Computed values

r2SCAN+rVV10 run on Sb₂Se₃ (space group P2₁/m) finished: calculated density = 5.58 g/cc, E_coh per atom = 3.01 eV per atom; vs measured: Sb2Se3 (Pnma): cohesive energy = 2.82 eV per atom (heats of formation); Sb2Se3 (orthorhombic, Pnma): density = 5.81 g/cm³
r2SCAN+rVV10 run on LiW2O4Br5 (space group Cc), no spin finished: calculated density = 5.14 g/cc, E_coh per atom = 4.66 eV per atom